1. PtBr4 in I41/a: HSE06 with spin-orbit coupling band gap with spin-orbit coupling in HSE06 2.05 eV, spin splitting at the valence edge in HSE06 0.000 meV, Rashba coefficient of the valence edge in HSE06 0.00 eV Å, spin splitting at the conduction edge in HSE06 0.000 meV, Rashba coefficient of the conduction edge in HSE06 0.00 eV Å, valley splitting of the valence edge in HSE06 0.000 meV
2. LaOSe in No. 64: r2SCAN+rVV10 shear modulus 43 GPa, Young's modulus 112 GPa